DFT results

Compound & Symmetry & System & Theory & Remark & Result \\
\hline
orthorhombic GaSF & Pnnm & point defect Sb$_{S}$, 1 in 8 & TASK & - & total spin moment per cell 1 μB; maximum local spin moment 0.385 μB \\
cubic SiC$_{2}$N$_{4}$ & Pn$\bar{3}$m & point defect Au$_{Si}$, 1 in 8 & vdW-DF-C09 & - & total spin moment per cell 3 μB; maximum local spin moment 0.715 μB \\
orthorhombic magnesium aluminate & Cmcm & point defect C$_{O}$ (next to 3 Al), 6.25% C & r2SCAN+D3(BJ) & - & total spin moment per cell 2 μB; maximum local spin moment 1.049 μB \\
CdFe2O4 & I41/amd & neutral Cd vacancy, 28-atom cell & DFT (PBEsol) & - & total spin moment per cell 0.007 μB; maximum local spin moment 3.220 μB \\
Cu3Mo2O9 & P-1 & W substituting for Mo (site 2 of 2), 1 in 4 & LDA+U & - & total spin moment per cell 6 μB; maximum local spin moment 0.684 μB \\
tetragonal InCuMg$_{2}$S$_{4}$ & I$\bar{4}$2m & point defect Mn$_{Cu}$, 1 in 4 & DFT (PBEsol) & doubtful: the moment doesn't fit the electron count, so bands are partly filled on this k-mesh & total spin moment per cell 4.269 μB; maximum local spin moment 3.781 μB \\
cubic Co$_{4}$B$_{6}$O$_{13}$ & I$\bar{4}$3m & point defect S$_{O}$ (4-fold site), 1 in 26 & r2SCAN+rVV10 & not the ground state & total spin moment per cell 24 μB; maximum local spin moment 2.581 μB \\
trigonal AlIn$_{2}$P$_{2}$As & P3m1 & point defect Zn$_{In}$ (site 1 of 4), 1 in 16 & DFT (PBEsol) & doubtful & total spin moment per cell 0.192 μB; maximum local spin moment 0.017 μB \\
sillimanite (Al$_{2}$SiO$_{5}$) & - & point defect Li$_{Al}$ (4-fold site), 1 in 8 & r2SCAN+D4 & - & total spin moment per cell 2 μB; maximum local spin moment 0.747 μB \\
Si4Ge3Sn & Cmm2 & Co substituting for Si (next to 1 Ge, 2 Si and 1 Sn), 1 in 16 & DFT-LDA & doubtful & total spin moment per cell 0.405 μB; maximum local spin moment 0.197 μB \\
K2FeC4O4 & Fddd & Mn substituting for Fe, 1 in 4 & BLYP & - & total spin moment per cell 1 μB; maximum local spin moment 0.291 μB \\
CuBiO2 & Immm & P substituting for O, 1 in 16 & DFT (PBEsol) & doubtful: the moment doesn't fit the electron count, so bands are partly filled on this k-mesh & total spin moment per cell 0.556 μB; maximum local spin moment 0.102 μB \\
chalcopyrite silver indium sulfide & - & point defect Nb$_{In}$, 1 in 10 & PBEsol+SOC & - & total spin moment per cell 1.923 μB; maximum local spin moment 1.095 μB; maximum magnitude of the site-projected orbital moment 0.054 μB \\
cubic rubidium hexabromotitanate(IV) & Fm$\bar{3}$m & point defect Br$_{i}^{0}$, 36-atom cell & vdW-DF-cx & doubtful & total spin moment per cell 0.000 μB; maximum local spin moment 0.001 μB \\
half-Heusler RhHfAs & - & point defect Rh$_{i}^{0}$, 24-atom cell & DFT-LDA & - & total spin moment per cell 1.069 μB; maximum local spin moment 0.441 μB \\
trigonal Sn$_{2}$TiS$_{2}$Se$_{4}$ & P$\bar{3}$m1 & point defect Sc$_{Ti}$, 1 in 4 & r2SCAN+D3(BJ)-ATM & doubtful: the moment doesn't fit the electron count, so bands are partly filled on this k-mesh & total spin moment per cell 0.556 μB; maximum local spin moment 0.056 μB \\
trigonal CdSb$_{2}$O$_{6}$ & P$\bar{3}$1m & point defect Sn$_{Sb}$, 1 in 6 & r2SCAN meta-GGA & - & total spin moment per cell 1 μB; maximum local spin moment 0.094 μB \\
orthorhombic VTiHf$_{2}$O$_{8}$ & Pmmm & neutral vanadium on the Hf site (site 2 of 2), 36-atom cell & AK13 & - & total spin moment per cell 3.996 μB; maximum local spin moment 1.196 μB \\
monoclinic Al$_{7}$As$_{2}$Sb$_{5}$ & Cm & point defect V$_{Al}^{0}$ (site 2 of 7), 42-atom cell & DFT (PBEsol) & doubtful: the moment doesn't fit the electron count, so bands are partly filled on this k-mesh & total spin moment per cell 0.849 μB; maximum local spin moment 0.089 μB \\
tetragonal hafnium germanate & I4$_{1}$/a & point defect Ir$_{Ge}$, 25% Ir & DFT-LDA & - & total spin moment per cell 1 μB; maximum local spin moment 0.604 μB \\
cubic strontium hexafluorotitanate & Fm$\bar{3}$m & substitutional vanadium impurity at the Ti site, 1 in 4 & PBEsol+SOC & - & total spin moment per cell 1 μB; maximum local spin moment 0.950 μB; maximum magnitude of the site-projected orbital moment 0.428 μB \\
tetragonal LaVO4 & I41/amd & K substituting for V, 1 in 6 & r2SCAN+D3(BJ) & - & total spin moment per cell 4 μB; maximum local spin moment 0.844 μB \\
hexagonal barium nickelate & P6$_{3}$mc & point defect Cr$_{Ni}$, 1 in 6 & r2SCAN meta-GGA & - & total spin moment per cell 2 μB; maximum local spin moment 1.748 μB \\
monoclinic NbSn$_{2}$VS$_{8}$ & P2/m & point defect Te$_{S}$ (site 2 of 4), 1 in 16 & HISS & - & total spin moment per cell 4 μB; maximum local spin moment 1.833 μB \\